Computed values

Compound	Symmetry	System	Theory	Remark	Formation energy [eV]
Hf4ZrS2Se8	P3m1	neutral Se vacancy (site 6 of 8), 45-atom cell, from the pure elements	r²SCAN+D3(BJ)	-	4.12
ZnGa2SSe3	P1	neutral Se-site vacancy (site 2 of 3), 35-atom host supercell, chemical potentials taken from the elemental phases	vdW-DF	doubtful: it includes the strain energy of another functional's geometry	1.99
Ti2PdCu2Zn2	R-3m	neutral Pd antisite on the Zn site, 28-atom host supercell, chemical potentials taken from the elemental phases	DFT (r2SCAN)	-	0.00
La2YGaN	P4/mmm	neutral N vacancy, 30-atom cell, from the pure elements	hybrid DFT (HSE06)	doubtful: it includes the strain energy of another functional's geometry	4.13